{"compound": "the gas-phase dissociative ionization e⁻ + SnCl2(PMe3) → SnCl(PMe3) + Cl⁺ + 2 e⁻", "method": "PBE0-D3(BJ)//ωB97X-D3(BJ)", "remark": "not checked against measurements", "thermochemical threshold energy at 0 K [eV]": 16.96}
{"compound": "the gas-phase dissociative ionization e⁻ + AsH2(OEt) → AsH2⁺ + OEt + 2 e⁻", "method": "PBE0-D3(BJ)//ωB97X-D3(BJ)", "remark": "not checked against measurements; a structure keeps a stray imaginary mode", "thermochemical threshold energy at 0 K [eV]": 12.14}
{"compound": "the gas-phase ion-pair formation e⁻ + MoH4 → MoH3⁺ (rearranged) + H⁻ + e⁻", "method": "PBE0-D3(BJ)//ωB97X-D3(BJ)", "remark": "not checked against measurements", "thermochemical threshold energy at 0 K [eV]": 9.31}
{"compound": "gas-phase dissociative electron attachment e⁻ + SnH2(vinyl) → SnH(vinyl) + H⁻", "method": "PBE0-D3(BJ)//ωB97X-D3(BJ)", "remark": "not checked against measurements", "thermochemical threshold energy at 0 K [eV]": 1.34}